| formula | space group | case | method | remark | result |
|---|---|---|---|---|---|
| Bi adatom on Al(111) | - | - | transition-state theory on RPBE with r2SCAN+rVV10's prefactor | the same calculation in r2SCAN+rVV10 missed its lab check on barriers | jump rate per path along the easiest diffusion direction at 25 °C 1.3e+09 s⁻¹; jump rate per path along the easiest diffusion direction at 100 °C 5.2e+09 s⁻¹; jump rate per path along the easiest diffusion direction at 250 °C 2.6e+10 s⁻¹; jump rate per path along the easiest diffusion direction at 400 °C 6.3e+10 s⁻¹ |
| substitutional tin on an ruthenium site in a-Ru70Ta30 | - | mean over sites | PBEsol on r2SCAN geometries | the same calculation in r2SCAN missed its lab check; a learned potential made the glass; other atoms move most in some hops; sites were chosen for an easy hop of the host's atom | ΔQ relative to Ru self-diffusion (ΔEm − Eb, vacancy mechanism, Eb > 0 for attraction) -1.00 eV |
| bare β-Ga2O3(010) | - | ordered monolayer of C6H6O (R-OH → RO* + H*, R = phenyl, H* on a surface anion), 1.46 molecules per nm², 1 per cell | optB88-vdW on rev-vdW-DF2 geometries | not checked against measurements; the uncoated surface has a lower, rebuilt form; includes a rearrangement of the surface | per-molecule reaction energy ΔEr (from the uncoated surface and gaseous reactant, ΔEr < 0 favorable) -2.78 eV |
| amorphous In-Ga-Zn-O (In:Ga:Zn = 1:4:1) | - | Ga atom (neighbours O at 1.84, 1.86 and 1.95 Å; H at 1.56 Å; nearest metal Zn at 2.81 Å; 1.56 Å from the defect) at an O vacancy holding two H (charge 0; as two H on metals; the missing O was bonded to 1 In, 1 Ga and 1 Zn; nearest metals Ga at 1.7 Å, Zn at 2.1 Å, In at 2.3 Å, Ga at 3.3 Å and Ga at 3.7 Å) | r²SCAN | such values missed their lab check; a learned potential made the glass; the sign means little, as η is near 1 | nuclear quadrupole coupling constant C_Q of ⁷¹Ga -21.6 MHz; electric field gradient asymmetry parameter 0.91 |
| ordered Mg0.5Zn0.5O | Pmc2_1, orthorhombic | Ta on the Mg site, an ordered alloy | DD-RSH-CAM | - | zero-phonon line (ZPL) for hole capture at q = +2 4.33 eV; reorganization energy for hole capture by the q = +2 defect 1.43 eV; average phonon energy ⟨ħω⟩ for hole trapping at a defect of charge +2 78 meV; Huang–Rhys factor (lower bound) for hole capture in the +2 charge state 18.2; classical barrier height Eb for nonradiative h⁺ capture at q = +2 1.47 eV; Eem (radiative h⁺ capture, initial charge +2) 2.90 eV |
| reactant complex of the gas-phase ligand exchange Cu(acac)2 + SiCl4 → Cu(acac)Cl + SiCl3OC(CH3)(CHC(CH3)(O)) | - | doublet; acac: acetylacetonate | ωB97X-D3(BJ) | - | entropy minus the summed entropies of the isolated reactants, all at 1 bar and 298 K -147.7 J/(mol K); sum of Hirshfeld charges on the atoms of the first reactant -0.06 e; spin density summed over the first reactant's atoms 1.00 |
| freestanding ZrO2 membrane with (-111) faces and 6 cation layers, derived from the monoclinic P21/c polymorph | - | with 2 H2O taken up on each face, doped with 1 Si for Zr per 44 Å² cell, dopants in the outermost cation layer | PBEsol on r2SCAN+rVV10 geometries | the same calculation in r2SCAN+rVV10 missed its lab check; includes a lasting rearrangement of the host | energy change on moving Si from the middle of the film to this site (negative if favorable) -1.363 eV per Si |
| Si(100)-p(2×2) (clean, buckled dimers) | - | Cl atom (bonded to Mo) of intact adsorbed MoO2Cl2, coverage 0.85 per nm² | r2SCAN ΔSCF on r2SCAN+rVV10 geometries | not checked against measurements; at best metastable, as a reacted form is lower; less sure, as electrons probably drifted into a level that the hole pulls down | Cl 2p3/2 binding energy minus that of Cl bonded to Mo in gaseous MoO2Cl2 -2.54 eV; final-state component ΔE_final of the Cl 2p3/2 shift from Cl bonded to Mo in MoO2Cl2 gas -2.16 eV |
| amorphous In-Ga-Zn-O (In:Ga:Zn = 3:1:2) | - | Ga atom (with a share of the trapped electrons; neighbours O at 1.86, 1.87 and 2.00 Å; nearest metal In at 2.68 Å; 2.76 Å from the defect) at interstitial H (charge -1; as a hydroxyl; nearest metals Zn at 2.6 Å, In at 2.8 Å, Ga at 2.8 Å, In at 2.8 Å and Zn at 2.9 Å) | LAK on r2SCAN geometries | such values missed their lab check; a learned potential made the glass; it may ionize in a larger cell; metals trap two of the electrons, and in HSE06 such forms are almost never as stable as charge +1; the sign means little, as η is near 1 | nuclear quadrupole coupling constant C_Q of ⁷¹Ga -21.9 MHz; electric field gradient asymmetry parameter 0.95 |
| transition state of the gas-phase protolysis Hf(N(CH3)2)4 + H2O2 → Hf(N(CH3)2)3(OOH) + HN(CH3)2 | - | singlet path | ωB97X-D3(BJ) | - | absolute frequency of the imaginary mode 705 1/cm; sum of Hirshfeld charges on the atoms of the first reactant 0.10 e |
| clean Rh(111) | - | C atom (bonded to 3 H and N) of intact adsorbed HNEtMe, coverage 1.01 per nm² | PBEsol ΔSCF on r2SCAN+rVV10 geometries | its lab check passed, but had no case like this | EB(C 1s) (EF = 0, calibrated to one experimental line) 285.41 eV |
| wurtzite AlN with Sr on 25% of the cation sites and Sn on 25% of the cation sites | - | stress-free, one quasi-random Al24Sr12Sn12N48 cell, uniform polarization reversal through the layered hexagonal structure | r2SCAN+rVV10 | - | mean anion displacement between the two polarization states, relative to the cations 1.211 Å; effective charge per anion over the polarisation reversal path -3.00 e |
| W vacancy near the interface of a-HfO2 on single-layer WS2 | - | 3.1 Å into the monolayer WS2 from interface 2, at a site bonded to 6 S | HSE06+D3(BJ) | one site in one model; a metastable level; the carrier is trapped on other atoms nearby; this method missed its lab check | vertical charge transition level (0 → -1, at the charge-0 geometry) above the valence band edge of monolayer WS2 0.92 eV; reorganization energy in the final charge state, q = 0 → -1 0.22 eV; vertical charge transition level (-1 → 0, at the charge--1 geometry) above the valence band edge of monolayer WS2 0.48 eV; reorganization energy in the final charge state, q = -1 → 0 0.21 eV; mass-weighted atomic displacement on charge capture or emission, ΔQ (0/-1) 1.8 amu^½ Å |
| amorphous In2O3 | - | O atom (bonded to 4 In; 2.76 Å from the defect) at an O vacancy holding two H (charge 0; as two H on metals; the missing O was bonded to 4 In; nearest metals In at 2.0 Å, In at 2.2 Å, In at 2.3 Å, In at 2.4 Å and In at 3.3 Å) | HSE06 on r2SCAN geometries | such values missed their lab check; a learned potential made the glass | ¹⁷O quadrupolar coupling constant C_Q 1.57 MHz |
| ordered Mg0.5Zn0.5Se | P-4m2, tetragonal | Li on the Mg site, an ordered alloy, with the pure elements as reservoirs | rev-vdW-DF2 with HSE06 band edges | not checked against measurements | ΔHf (EF = E_VBM + Eg/2) 0.79 eV; thermodynamically stable charge state at EF = E_VBM + Eg/2 -1 e |
| a-Si3N4 with 4.3 NH2/nm² and 4.3 NH/nm² | - | etch step (*N)3Si(NH2) + HF(g) → (*N)2SiF(NH2) + *NH (HF breaking the Si-N back bond, with a neighbouring group of the surface as the proton's relay), at the Si that starts bonded to N at 1.72, N at 1.75, N at 1.77 and N at 1.77 Å, whose 1.77 Å bond breaks, 1.16 nm² cell | r2SCAN+rVV10 | not checked against measurements; one patch of a glass that a learned potential made; one site of one small amorphous model; the surface is metastable, as it has a lower form | ΔE_ads prior to reaction (< 0 when bound) -1.01 eV; reaction energy from separated reactants to product at the most favorable site found -1.29 eV |